When the (010) surface of MnCoSn [Cmcm] is calculated with DFT (r2SCAN), the work function φ is 3.86 eV.
We ran DFT (r2SCAN) on the (001) ScSbTe surface [P4/nmm] and found that its work function φ is 5.55 eV.
When the (001) Cu2PdTe surface [I4/mmm] is calculated with DFT (r2SCAN), the work function φ is 4.69 eV.
We ran DFT (r2SCAN) on the (21-2) Ti4Sc7N12 surface [P-1] and found that its work function φ is 2.98 eV.
When the (100) WPtO4 surface [Cmmm] is calculated with r2SCAN+U, the work function φ is 6.28 eV.
We ran DFT (r2SCAN) on the (111) VB3 surface [C2/m] and found that its work function φ is 4.86 eV.
We ran DFT (r2SCAN) on the (001) Al2PtRu surface [P4/mmm] and found that its work function φ is 4.34 eV.
When the (331) AgRhSm2 surface [Fm-3m] is calculated with DFT (r2SCAN), the work function φ is 3.05 eV.
We ran DFT (r2SCAN) on the (11-23) Ga2Li surface [P6222] and found that its work function φ is 3.55 eV.
When the (131) WV surface [Cmmm] is calculated with DFT-PBEsol, the work function φ is 4.88 eV.
When the (11-22) BeCr2Si3 surface [P3112] is calculated with DFT (r2SCAN), the work function φ is 4.53 eV.
When the (001) surface of Ba2AuO4 [I4/mmm] is calculated with DFT (r2SCAN), the work function φ is 2.95 eV.
We ran DFT (r2SCAN) on the (110) surface of TaFe2Ru9Ga2Al4 [C2/m] and found that its work function φ is 4.71 eV.
When the (105) RuFe4Si5 surface [P4/mmm] (non-spin-polarized) is calculated with DFT (r2SCAN), the work function φ is 4.95 eV.
We ran DFT (r2SCAN) on the (01-12) surface of Cu7Be6 [R-3m] and found that its work function φ is 4.76 eV.
When the (211) ZrGe surface [Pnma] is calculated with DFT (r2SCAN), the work function φ is 3.78 eV.